Calculated properties

When Ca4Fe4P4CN3 in I4mm is calculated with DFT-PBEsol, the mean atomic volume is 13.3 Å^3/atom.
We ran DFT-HSE06 on Al3Mo4 in Fmmm and found that its mean atomic volume is 15.1 Å^3/atom.